First-principles data

When Cu2MgSiSe4 (Pmn21) is calculated with phonons at Γ and the response to a field (r2SCAN+rVV10), the zero-frequency dielectric constant ε(0) given to AMSET is 8.9 and the polar phonon effective energy ħω_eff is 35 meV.
We ran phonons at Γ and the response to a field (r2SCAN+rVV10) on MgHgSeS (P3m1) and found that its zero-frequency dielectric constant ε(0) given to AMSET is 12.0 and its polar phonon effective energy ħω_eff is 22 meV.
We ran phonons at Γ and the response to a field (r2SCAN+rVV10) on CdBeS₂ (Pna2₁) and found that its zero-frequency dielectric constant ε(0) given to AMSET is 8.6 and its polar phonon effective energy ħω_eff is 40 meV.
When ordered Mg₀.₂₅Cd₀.₇₅Se (I4̄2m) is calculated with phonons at Γ and the response to a field (r2SCAN+rVV10), the zero-frequency dielectric constant ε(0) given to AMSET is 8.8 and the polar phonon effective energy ħω_eff is 26 meV.